DFT results

* SrRuO3 (Imma): PBEsol net magnetization 0.36 μB per atom [measured: SrRuO3 (orthorhombic perovskite, Pnma): saturation moment per atom = 0.28 μB]
* Ge3Si3N8 (Pm): r2SCAN calculated E_gap 3.89 eV
* CaFeO2 (P4/mmm): r2SCAN net magnetization 0.85 μB per atom
* Y3ScCu4 (Im-3m): SevenNet-0 (machine-learned potential) mean atomic volume 20.1 Å³ per atom